We ran r²SCAN with HSE06 band edges on a N self-interstitial in orthorhombic Sr2TaN3 in Cmc2_1 and found that its acceptor level (0/-) above Ev is 2.00 eV and its acceptor level (0/-) below Ec is 1.29 eV.
We ran HSE06 on monoclinic MgGa4O7(40-1) in C2/c (outermost layer MgGa4O7, subsurface MgGa4O7, from the bulk band edges) and found that its IP is 8.62 eV.
When tetragonal Zr2Co(110) in I4/mcm (outermost layer a half-occupied layer of Zr, subsurface Zr) is calculated with r2SCAN, the E_surf is 1.90 J/m2.
When an isolated As impurity in hexagonal Mn3Sn in P6_3/mmc is calculated with r2SCAN (remark: it replaces Sn; with a chemical potential of -0.16 eV for the replaced atom), the solution energy relative to the elemental solute is -0.22 eV.
When N on S's site in KBi2CuS4 in Cmc21 (site 4a at 0 0.27 0.64) is calculated with r²SCAN with HSE06 band edges (remark: further charges may be stable), the ZPL of the conduction-band-to-defect transition (initial charge state 0) is 1.29 eV, the Franck-Condon shift dFC for capture of an electron by a center of charge 0 is 0.44 eV, the mean phonon energy ħω for electron capture at q = 0 is 22 meV, the lower bound on the electron–phonon coupling strength (Huang–Rhys S) for electron capture at defect charge 0 is 19.8, the classical barrier for nonradiative electron capture in the 0 charge state is 0.40 eV and the Eem (radiative e⁻ capture, initial charge 0) is 0.85 eV.
When orthorhombic Ba4CoNbO8(010) in Cmmm (outermost layer O, subsurface Ba2O) is calculated with r²SCAN+U, the on-site magnetic moment μ of the outermost Co atoms is 2.92 Bohr magnetons.
When a Si–Sc defect pair (Si(C)–Sc(Si)) in 4H-silicon carbide is calculated with r2SCAN, the metastable triple donor level (3+/2+) above Ev is 0.56 eV and the metastable double donor level (2+/+) above Ev is 0.45 eV.
We ran r2SCAN on trigonal BaIr2O6(10-10) in P-31m (outermost layer a half-occupied layer of BaO2, subsurface Ir) and found that its mean tensile surface stress (τ11 + τ22)/2 is 0.0 N/m.
We ran r²SCAN with HSE06 band edges on the Ca vacancy in monoclinic CaAgScS3 in P2_1/m (at the allowed chemical potentials that minimize its formation energy) (remark: further charges may be stable) and found that its energy of defect formation with the Fermi level at the gap centre is -0.12 eV.
When monoclinic Cs3Sb2(NO3)3F6(100) in C2/c (outermost layer O, subsurface O and CsNF) is calculated with r2SCAN, the calculated Eg,surf is 3.68 eV.
We ran HSE06 on tetragonal Mg2Zn3SeS4(1110) in I-4m2 (outermost layer Mg2Zn3SeS4, subsurface Mg2Zn3SeS4, from the bulk band edges) and found that its electron affinity χ is 3.30 eV.
When hexagonal Hf2GaC(10-11) in P6_3/mmc (outermost layer a half-occupied layer of C, subsurface Ga) is calculated with r2SCAN, the workfunction is 4.01 eV.
We ran r²SCAN with HSE06 band edges on Mg substituting for Y in tetragonal LaYZn2As2O2 in P4mm and found that its acceptor level (0/-) above Ev is 0.01 eV and its acceptor level (0/-) below Ec is 1.56 eV.
When the (001) surface of Rb2BiMoO4(PO4) in Ibca (ending in 2 O over Mo, from the bulk band edges) is calculated with r2SCAN, the IP is 6.37 eV.
When the O vacancy in thortveitite (scandium disilicate) in C2/m (growth environment most conducive to this defect, lattice site 2c (0, 0, 0.5)) is calculated with r²SCAN with HSE06 band edges (remark: further charges may be stable), the energy of defect formation with the Fermi level at the gap centre is -0.30 eV.
We ran r2SCAN on a vacancy–Si defect pair (V(N)–Si(Ga)) in hexagonal gallium(III) nitride (remark: Si_Ga–v_N(+4) may not be converged) and found that its transition level (4+/2+) above Ev is -0.25 eV.
When triclinic Eu2Co(SO4)2(TeO3)2 in P-1 is calculated with r²SCAN+U, the minimum S–O interatomic distance is 1.47 angstrom, the minimum Te–O interatomic distance is 1.88 angstrom, the minimum Co–O interatomic distance is 1.99 angstrom and the minimum Eu–O interatomic distance is 2.37 angstrom.
We ran r²SCAN with HSE06 band edges on B vacancy in PbB4O7 in Pmn21 (site 4b at 0.25 0.82 0.97) (remark: further charges may be stable) and found that its transition level (3+/+) above Ev is 0.17 eV, its transition level (3+/+) below Ec is 5.45 eV, its transition level (+/-) above Ev is 0.99 eV, its transition level (+/-) below Ec is 4.64 eV, its double acceptor level (-/2-) above Ev is 1.68 eV and its double acceptor level (-/2-) below Ec is 3.94 eV.
We ran r²SCAN+rVV10 with HSE06 band edges on the Al vacancy in rhombohedral MgAl2Se4 in R-3m (remark: further charges may be stable) and found that its unpaired-spin count for q = +1 is 0.00, its unpaired-spin count for q = -1 is 0.00, its unpaired-spin count for q = -2 is 1 and its unpaired-spin count for q = -3 is 0.00.
When vacancy-mediated Hf self-diffusion in monoclinic hafnium dioxide (4- charge state) is calculated with RPA+ on r²SCAN's orbitals (remark: not checked against measurements), the energy barrier of the shortest elementary jump (3.31 Å) is 2.28 eV.
We ran HSE06 on tetragonal Sr2MgRhO6(110) in I4/m (outermost layer Sr2O2, subsurface O, from the bulk band edges) and found that its IP is 5.22 eV.
When Dy substituting for Ba in rhombohedral Ba2Mg(BO3)2 in R-3m is calculated with HSE06 (remark: 4f levels left out), the donor level (+/0) above Ev is 4.53 eV, the donor level (+/0) below Ec is 2.08 eV, the acceptor level (0/-) above Ev is 5.40 eV, the acceptor level (0/-) below Ec is 1.21 eV, the double acceptor level (-/2-) above Ev is 6.30 eV and the double acceptor level (-/2-) below Ec is 0.31 eV.
We ran r2SCAN on an isolated Cu impurity in tetragonal SrAl4 in I4/mmm (remark: it replaces Al; with a chemical potential of -0.2 eV for the replaced atom) and found that its solution energy relative to the elemental solute is -0.62 eV.
We ran HSE06 on a Na–N defect pair (Na(Zn)–N(O)) in B4 zinc(II) oxide (remark: the host may rearrange around N_O(+3); a level of Na_Zn may be missing) and found that its Eb (N(O)^••• + Na(Zn)′ → (N(O)-Na(Zn))^••, positive if bound) is 1.93 eV.